Calculated properties

DFT-r2SCAN predicts that the (110) Rb2CdSn2S4 surface (Iba2) has an ionization potential (IP) of 4.4 eV.

DFT-r2SCAN gives the (001) Sc4O3N2 surface (Cmcm) an ionization potential (IP) of 5.2 eV.

DFT-r2SCAN gives the (100) surface of ZnSeO3 (Pbca) an ionization potential (IP) of 7.5 eV.

DFT-r2SCAN predicts that the (0001) Cs3Cu3Sb2O8 surface (R-3m) has an ionization potential (IP) of 4.9 eV.

r2SCAN+rVV10 gives the (10-11) TlBO2 surface (R-3c) an ionization potential (IP) of 5.3 eV.

DFT-r2SCAN predicts that the (11-1) AgInSi2O6 surface (C2/c) has an ionization potential (IP) of 6.2 eV.

DFT-r2SCAN gives the (11-20) InAlS3 surface (P61) an ionization potential (IP) of 6.5 eV.

DFT-r2SCAN gives the (31-1) surface of HfZr2O6 (P21/c) an ionization potential (IP) of 6.8 eV.

DFT-r2SCAN predicts that the (100) surface of Ba24RhSb5I30 (C2/m) has an ionization potential (IP) of 4.3 eV.

DFT-r2SCAN predicts that the (110) LaAcCoAlO6 surface (F-43m) (no spin) has an ionization potential (IP) of 5.6 eV.

DFT-r2SCAN predicts that the (011) double perovskite LiLa2TaO6 surface has an ionization potential (IP) of 5.4 eV.

DFT-r2SCAN gives the (0001) h-MgO surface an ionization potential (IP) of 5.7 eV. In experiments on MgO (Fm-3m), the ionisation energy is 6.7 eV (MIES).

r2SCAN+rVV10 gives the (010) CuInTe2 surface (Pmc21) an ionization potential (IP) of 4.8 eV.

r2SCAN+U gives the (100) Mg2Ni2Ta2O9 surface (Pbcn) an ionization potential (IP) of 5.9 eV.

DFT-r2SCAN predicts that the (001) ThOTe surface (P4/nmm) has an ionization potential (IP) of 5.8 eV.

DFT-r2SCAN gives the (210) SrCaBN2F surface (Pnma) an ionization potential (IP) of 4.0 eV.